Crystal, Symmetry, Functional, Result
AlZrF7, P21/c, r2SCAN, theoretical E_g (direct) 6.48 eV
Pt2Ti13N12, R-3m, r2SCAN, ρ_calc 7.13 g/cc; formation energy with respect to competing phases 30 meV per atom; cohesive energy 6.61 eV atom⁻¹; electronic DOS g(E_F) 0.46 per eV per atom